Calculated properties

Crystal  Space group  System  Functional  Remark  Result  experiment
Te  P3121  +1% uniaxial strain along [0001]  HSE06  -  calculated band gap 0.90 eV  unstrained Te (P3121): band gap = 0.33 eV (0 K)
CeSnO4  P4/mmm  1/1 SL  HSE06  -  mean electron mass 0.31 m_e  -
BaSr2Y4O9  R3  -  r2SCAN  -  mean electron mass 0.47 m_e  -
Mg2Zr3In3  C222  -  vdW-DF2  -  energy of formation 0.01 eV/atom  -
Ba2SrNa  P4mm  -  LDA  -  energy of formation 0.03 eV/atom  -
Hg4SSe2Te  Pmm2  -  PET-OMAD-S (machine-learned potential)  -  energy of formation -0.17 eV/atom  -
MoRh  P4/mmm  -  HISS  -  density of states within about 0.2 eV of the Fermi level 0.369 states/eV per atom; mean Fermi velocity 9.626 10⁵ m/s  -
half-Heusler TiIrSb  F-43m  -  mBJ  -  hole mass (harmonic mean over directions) 0.582 m_e  -
KCO3  R-3c  -  SevenNet-l3i5 (machine-learned potential)  -  energy of formation -1.47 eV/atom  -
Y2Co3Al  R-3m  -  HSE06  -  density of states within about 0.4 eV of the Fermi level 0.371 states/eV per atom; highest zone-centre vibration of the computed cell 377.9 cm⁻¹  -
Zr2IrNi3  R-3m  -  PBEsol  -  lowest optical phonon at the zone centre (negative if imaginary) 52.89 cm⁻¹  -
scheelite-type BaWO4  I4_1/a  relaxed from I41/a  r2SCAN  -  energy of formation -2.88 eV/atom  formation enthalpy = -402 kcal/mol, or -2.91 eV/atom (298 K)
Mn2FeAl  F-43m  -  r2SCAN  -  energy of formation -0.04 eV/atom  -
Ca3NBi  P6_3/mmc  -  PET-MAD-S 1.6 (machine-learned potential)  without LO-TO splitting  top optical phonon 605 cm-1  -
ZnO  P63mc  -  PBEsol  without LO-TO splitting  top optical phonon 541 cm-1  -
K2Y2Se3S  Cm  -  PBEsol  doubtful: it relaxed to a cell whose proportions differ from the given one's by over 8%  bulk modulus 40 GPa  -